Calculated properties

compound	space group	method	result
triclinic C₂₀H₁₈N₂O₈	#2	r2SCAN+rVV10	energy separation ΔE to the next valence band 0.00 eV
rhombohedral Ba₄PdO₆	#167	r2SCAN	r2SCAN band gap without spin-orbit coupling 1.66 eV
NaGaCr4S8	F-43m	r2SCAN shifted to the HSE06 gap	static index of refraction (electronic only) 2.75; electronic part of the relative permittivity (εel) 7.57; refractive index at 589 nm 3.14; photon energy hν at the 1 per micron onset of direct absorption 2.28 eV; calculated offset of the absorption onset above the band gap 0.06 eV; photon energy hν at the 10 per micron onset of direct absorption 2.66 eV
rhombohedral LaCu₂Ga	#166	r2SCAN	electronic density of states at the Fermi level N(EF) 0.67 per eV per atom